Calculated properties

reaction Ir(hfac)(CO)2* → Ir(CO)2* + hfac* on Ir(111) precovered with 5.0 O per nm², 1.61 nm² cell, hfac: hexafluoroacetylacetonate by harmonic transition-state theory on rev-vdW-DF2 (remark: this method missed its lab check on clean surfaces' barriers; the barrier may be far too high, as the path may not begin at the reactant's lowest pose; DFT didn't follow the whole path; may be too fast, as any rise to the separated fragments isn't counted) => log10 of the forward rate constant in s⁻¹ at 200 °C -2.3, log10 of the forward rate constant in s⁻¹ at 300 °C 0.2, log10 of the forward rate constant in s⁻¹ at 400 °C 2.0, log10 of the reactive uptake coefficient at 300 °C, excluding site blocking by the layer 0.0
surface reaction RuF₅(ads) + Al(ads) → RuF₄(ads) + AlF(ads) on Ru(0001) bearing 13.8 preadsorbed Al per nm², periodic surface cell of 1.02 square nanometres by harmonic transition-state theory on r2SCAN+rVV10//rev-vdW-DF2 (remark: the same calculation in rev-vdW-DF2 missed its lab check on clean surfaces' barriers; an adsorbed state may be short-lived; it may split as it lands; the surface itself rearranges; the barrier may be too high, as the path starts above the reactants' lowest state; may be too fast, as any rise to the separated fragments isn't counted; further bonds break past the saddle) => log10 of the forward rate constant in s⁻¹ at 200 °C, per site at unit coverages -8.9, log10 of the forward rate constant in s⁻¹ at 300 °C, per site at unit coverages -5.0, log10 of the forward rate constant in s⁻¹ at 400 °C, per site at unit coverages -2.2
the reaction ZrCpCl3* → Zr(cyclo[CCHCHCHCH])Cl3* + H* on Al-terminated D023-ZrAl3(110) by harmonic transition-state theory on optB88-vdW//rev-vdW-DF2 (remark: the same calculation in rev-vdW-DF2 missed its lab check on barriers; further bonds break past the saddle) => log10 of the forward rate constant in s⁻¹ at 200 °C 4.1, log10 of the forward rate constant in s⁻¹ at 300 °C 5.5, log10 of the forward rate constant in s⁻¹ at 400 °C 6.6, log10 of the reverse reaction rate per site in s⁻¹ at unit coverages and 300 °C 2.9, log10 of the probability of reaction per surface impingement from the gas at 300 °C 0.0
reaction cyclo[CH(SiCl$_3$)CHCHCHCH]* → cyclo[CH(SiCl$_2$)CHCHCHCH]* + Cl* on Si-terminated ZrSi$_2$(021) (axes c < a < b) by harmonic transition-state theory on RPBE//rev-vdW-DF2 (remark: DFT didn't follow the whole path) => log10 of the forward rate constant in s⁻¹ at 200 °C -4.7, log10 of the forward rate constant in s⁻¹ at 300 °C -1.8, log10 of the forward rate constant in s⁻¹ at 400 °C 0.3, log10 of the reverse reaction rate per site in s⁻¹ at unit coverages and 300 °C -6.1, log10 of the probability of reaction per surface impingement from the gas at 300 °C -21.4
the reaction SiH2I2* → SiHI2* + H* on Ni-terminated δ-Ni2Si(100) (axes b < a < c) precovered with 2.9 PF3 per nm², 1.05 nm² cell by harmonic transition-state theory on RPBE//rev-vdW-DF2 (remark: the layer rearranges into a higher form than its reference, and a lower one may exist; a pose with a barely broken bond is lower; an adsorbate has partly split; an adsorbed state may be short-lived; it may split as it lands) => log10 of the forward rate constant in s⁻¹ at 200 °C 13.0, log10 of the forward rate constant in s⁻¹ at 300 °C 13.1, log10 of the forward rate constant in s⁻¹ at 400 °C 13.1
reaction AlH(CH$_3$)$_2$* + CuCl* → AlH(CH$_3$)$_2$Cl* + Cu* on Al/Cu-terminated θ-CuAl$_2$(101) by harmonic transition-state theory on RPBE//rev-vdW-DF2 (remark: further bonds break past the saddle) => log10 of the forward rate constant in s⁻¹ at 200 °C, per site at unit coverages 9.5, log10 of the forward rate constant in s⁻¹ at 300 °C, per site at unit coverages 10.0, log10 of the forward rate constant in s⁻¹ at 400 °C, per site at unit coverages 10.3
the reaction SiH3N(C(CH3)(NCH3))(CH3)* → Me-amd* + SiH3* on Co/Si-terminated CoSi2(110), Me-amd: N,N'-dimethylacetamidinate by harmonic transition-state theory on r2SCAN+rVV10//rev-vdW-DF2 (remark: the same calculation in rev-vdW-DF2 missed its lab check on barriers; it probably has a faster way to split; DFT didn't follow the whole path) => log10 of the forward rate constant in s⁻¹ at 200 °C 11.6, log10 of the forward rate constant in s⁻¹ at 300 °C 11.7, log10 of the forward rate constant in s⁻¹ at 400 °C 11.8, log10 of the reverse reaction rate per site in s⁻¹ at unit coverages and 300 °C -4.4, log10 of the probability of reaction per surface impingement from the gas at 300 °C 0.0
surface reaction MoNI$_3$(ads) + H(ads) → MoNI$_2$(ads) + HI(ads) on Mo/N-terminated β-Mo$_2$N(001) by harmonic transition-state theory on rev-vdW-DF2 (remark: this method missed its lab check on barriers; the program warned about an electronic state; the barrier may be far too high, as the path may not begin at the reactant's lowest pose; the path's real top is probably higher; probably too high; only an estimate, as no saddle converged) => log10 of the forward rate constant in s⁻¹ at 200 °C, per site at unit coverages -10.8, log10 of the forward rate constant in s⁻¹ at 300 °C, per site at unit coverages -6.5, log10 of the forward rate constant in s⁻¹ at 400 °C, per site at unit coverages -3.4, log10 of the reverse reaction rate per site in s⁻¹ at unit coverages and 300 °C 9.7
the reaction Mo(CH2CHCH2)Cp(CO)2* + O* → Mo(CH2CHCH2)(CO)2* + cyclo[CH(O)CHCHCHCH]* on Mo(111) by harmonic transition-state theory on RPBE//rev-vdW-DF2 (remark: the barrier may be far too high, as the path may not begin at the reactant's lowest pose; only an estimate, as no saddle converged) => log10 of the forward rate constant in s⁻¹ at 200 °C, per site at unit coverages -5.8, log10 of the forward rate constant in s⁻¹ at 300 °C, per site at unit coverages -2.3, log10 of the forward rate constant in s⁻¹ at 400 °C, per site at unit coverages 0.1, log10 of the reverse reaction rate per site in s⁻¹ at unit coverages and 300 °C -0.1
the reaction C2H4* → CH2CH* + H* on Al-terminated Ni2Al3(10-11) by harmonic transition-state theory on optB88-vdW//rev-vdW-DF2 (remark: the same calculation in rev-vdW-DF2 missed its lab check on barriers) => log10 of the forward rate constant in s⁻¹ at 200 °C 0.0, log10 of the forward rate constant in s⁻¹ at 300 °C 2.3, log10 of the forward rate constant in s⁻¹ at 400 °C 3.9, log10 of the reverse reaction rate per site in s⁻¹ at unit coverages and 300 °C 4.4, log10 of the probability of reaction per surface impingement from the gas at 300 °C -0.2
the reaction CoCl2* → CoCl* + Cl* on Co/Si-terminated CoSi(100) precovered with 15.4 H per nm², 1.17 nm² cell by harmonic transition-state theory on rev-vdW-DF2 (remark: this method missed its lab check on clean surfaces' barriers; the barrier may be too high, as the path starts above the reactants' lowest state) => log10 of the forward rate constant in s⁻¹ at 200 °C 3.0, log10 of the forward rate constant in s⁻¹ at 300 °C 4.8, log10 of the forward rate constant in s⁻¹ at 400 °C 6.0, log10 of the reactive uptake coefficient at 300 °C, excluding site blocking by the layer 0.0
reaction AlH(CH3)2* → Al(CH3)2* + H* on Al-terminated γ-TiAl(110) precovered with 3.7 CH3CH(CH3)O per nm², supercell area of 1.37 nm² by harmonic transition-state theory on rev-vdW-DF2 (remark: this method missed its lab check on clean surfaces' barriers; an adsorbed state may be short-lived; the layer rearranges into a higher form than its reference, and a lower one may exist; the search may have missed a lower arrangement of the layer; the barrier may be far too high, as the top wasn't joined to the reactant; no saddle, as the path falls straight to the products; further bonds break past the saddle) => log10 of the forward rate constant in s⁻¹ at 200 °C 7.5, log10 of the forward rate constant in s⁻¹ at 300 °C 8.4, log10 of the forward rate constant in s⁻¹ at 400 °C 9.1